First-principles data

Compound, Space group, Case, Functional, Result
MgGe3S2Se2, R-3m, -, HSE06, calculated smallest direct gap 0.779 eV; mh* (harmonic average over directions) 0.172 m₀
W4S2Te3Se3, "Pm, #6", -, HSE06, calculated VBM–CBM gap 1.18 eV
PtCuF4, Immm, -, SevenNet-0 (machine-learned potential), lowest optical phonon frequency at Γ (imaginary shown as negative) -63.05 cm-1
Hf2VS2Se4, "P-3m1, #164", uniaxially strained by +0.8% along [0001], r²SCAN+rVV10, average volume per atom 22.9 Å³/atom